Calculated properties

crystal, theory, average volume per atom [Å³/atom]
MgCu4Sn-type LaMgNi4, r²SCAN+rVV10, 14.6